First-principles data

Mo3S5Se3W [Cm], biaxially strained by +1.5% in the (100) plane; GFN1-xTB (tight binding); volume: 18.7 Å³ per atom